- RbYTl₂Cl₆ (R3), V_Cl⁰ (site 2 of 2), 30-atom supercell: GGA-PBEsol net spin magnetisation per cell 1 μ_B, maximum local spin moment 0.163 μ_B
- Ca₂OsInO₆ (P2₁/c): MS-B86bl (remark: not the ground state) maximum local spin moment 2.079 μ_B
- Nb₃Si₂(100) slab (P4/mbm), 10.1 Å thick: r²SCAN surface energy 2.59 J/m^2
- K₂HfZrO₆ (Cm): GGA-PBEsol bulk modulus B 107 GPa
- Ba3ZrFe2O9 (P-3m1): GGA-PBEsol stiffness matrix element C44 84.48 GPa, VRH Poisson's ratio 0.256
- Sn₂GeSi(010) slab (P2₁/m), H-capped slab of thickness 8.6 Å: r²SCAN surface formation energy with respect to the bulk and H₂ molecules 0.358 J/m^2
- SrNi₂Ge₂(101) slab (I4/mmm), 15.3 Å thick: HISS density of electronic states g(E) within roughly 0.2 eV on either side of the Fermi level 0.367 states/eV per atom
- GeSi4 (I41/amd), (101) surface, 11.5 Å film, hydrogen-capped: LAK (remark: doubtful: it includes the strain energy of another functional's geometry) surface formation energy with respect to the bulk and H₂ molecules 0.072 J/m^2
- BiI (P-1), V_I⁰ (site 3 of 4), 32-atom simulation cell, Bi-rich chemical potentials: LDA (remark: doubtful: it includes the strain energy of another functional's geometry) defect formation enthalpy ΔHf 1.47 eV
- Mg₂Ge₂P₃Sb (C2): SevenNet-l3i5 (machine-learned potential) bulk modulus B 56 GPa
- CdSn3Se4 (R-3m), neutral Se-on-Sn antisite (site 2 of 2), 32-atom cell, from the pure elements: LDA (remark: doubtful: it includes the strain energy of another functional's geometry) defect formation enthalpy ΔHf 1.99 eV
- Ac₂NOCl (P3m1), Nᵢ⁰, 30-atom supercell: r²SCAN net spin magnetisation per cell 1 μ_B, maximum local spin moment 0.245 μ_B
- Hf₂AlSi₂ (Immm), V_Si⁰, 30-atom simulation cell, with respect to the elemental phases: TM (remark: doubtful: it includes the strain energy of another functional's geometry) defect formation enthalpy ΔHf 1.92 eV
- Hg₅S₂Te₃(100) slab (I-4m2), 8.9 Å thick: LDA (remark: doubtful: the cells may differ in a second way, such as a distortion that only some of them made, so their differences needn't come from the stated change) electron affinity χ 4.91 eV
- Nb₄V₂C₃, (10-10)-cut slab, thickness ≈ 9 Å, indexed as {11-20} in the underlying hexagonal cell, W substituted for the outermost Nb: GGA-PBEsol work function φ 3.94 eV
- Nb₄W₃Mo₄, (110)-cut slab, approximately 9 Å thick, indexed in the unit cell of the ordered structure: r²SCAN density of electronic states g(E) within roughly 0.2 eV on either side of the Fermi level 0.707 states/eV per atom